[r2SCAN+rVV10 shifted to the HSE06 gap] P2NHF4 (P21/c): RI at 589 nm (vibration direction 49° from a) = 1.56, index of refraction for b-polarized light (589 nm) = 1.59, n (λ = 589 nm, E at 18° to c) = 1.66
[r2SCAN shifted to the HSE06 gap] Ti2NiPtGe2 (Pm): n (λ = 589 nm, E at 20° to c) = 5.86, RI at 589 nm (vibration direction 11° from a) = 6.08, index of refraction for b-polarized light (589 nm) = 6.06